Computed values

compound; space group; theory; net magnetic moment [μB per atom]
V₅Cd₂C₃; R3̄m; DFT (PBE); 0.00